Formula; Space group; Method; Result
ThIr2; Fd-3m; r²SCAN; spin polarization of the current (negative for minority spin) 0.0 %
FeIr; Pm-3m; r²SCAN; "spin polarization of the current (negative for minority spin) 0.0 %; smallest principal value of the plasma frequency tensor 2.11 eV; largest plasma energy ħω_p along any direction 2.11 eV; ρ0λ 39.8 10⁻¹⁶ Ω m²; (ρλ)_min (best transport axis) 39.8 10⁻¹⁶ Ω m²; product of bulk resistivity and mean free path along the least favourable axis 39.8 10⁻¹⁶ Ω m²"
RaSr; Pm-3m; r²SCAN; spin polarization of the current (negative for minority spin) 0.0 %
InNb2CS2; P-3m1; r²SCAN; "spin polarization of the current (negative for minority spin) 0.0 %; smallest principal value of the plasma frequency tensor 1.20 eV; largest plasma energy ħω_p along any direction 5.97 eV; ρ0λ 16.1 10⁻¹⁶ Ω m²; (ρλ)_min (best transport axis) 11.2 10⁻¹⁶ Ω m²; product of bulk resistivity and mean free path along the least favourable axis 132.0 10⁻¹⁶ Ω m²"